First-principles data

crystal, space group, case, functional, remark, result
(110) NiSn6Bi surface, #12, 3.4 Å thin film, HSE, doubtful, electron work function 4.5 eV
CaZrP2, #160, -, SOGGA, -, electronic density of states near the Fermi level (within about 0.2 eV) 0.215 states/eV per atom; mean Fermi velocity ⟨v_F⟩ 5.069 10⁵ m/s
CaZn11, #141, "gallium-for-zinc substitution (site 3 of 3), site fraction 1/22", r2SCAN+D3(BJ), -, electronic density of states near the Fermi level (within about 0.4 eV) 0.195 states/eV per atom
Sc4IrCo2, R-3m, "(10-11) surface, 11.2 Å film", HSE, doubtful: it includes the strain energy of another functional's geometry, surface energy σ 1.7 J/m2